DFT results

Q: What does r²SCAN give for Ag2Cu4F9 in C2/c?
A: The E_form is -1.52 eV atom⁻¹.

Task: estimate the r2SCAN+rVV10 result for (NH4)2C8O4F4 in C2/m.
Answer: E_form -0.78 eV atom⁻¹

Task: estimate the r²SCAN result for MgGa8 in I4/mmm.
Answer: E_form 0.07 eV atom⁻¹

Task: estimate the r²SCAN result for LiAu2Zn2 in C2/m.
Answer: E_form -0.37 eV atom⁻¹